{"formula": "amorphous InGaZnO4 (cooled at 270 K/ps)", "case": "Zn atom (neighbours O at 1.88, 1.88 and 2.00 Å; nearest metal Ga at 3.11 Å; 2.64 Å from the defect) at interstitial H (charge +1; as a hydroxyl; nearest metals Zn at 2.6 Å, In at 2.6 Å, In at 2.7 Å, Ga at 3.4 Å and Ga at 3.4 Å)", "xc": "r2SCAN meta-GGA", "remark": "such values missed their lab check; a learned potential made the glass", "electric quadrupole interaction constant C_Q(⁶⁷Zn) [MHz]": 44.3, "electric-field-gradient (EFG) asymmetry η": 0.70}